Task: estimate the a calculation of the electrons' pair interaction (RPA screening on LDA's bands, with Morel-Anderson retardation) result for Zr2CN in R-3m.
Answer: renormalised Coulomb pseudopotential (phonon energy 25 meV) 0.08